Calculated properties

We ran GGA-PBEsol on InGa₂AlSb₄ [Amm2, #38] ((100) in-plane biaxial strain of -3%, no out-of-plane cell relaxation) and found that its lowest zone-centre optic mode frequency (negative when imaginary) is 22.49 1/cm.